r²SCAN predicts that Rh6InAl4Sn [P4/mmm, No. 123] has a density of 9.25 g/cm³, an energy above competing phases of 46 meV/atom, a cohesive energy of 5.29 eV/atom and a states at Fermi level of 0.25 per eV per atom.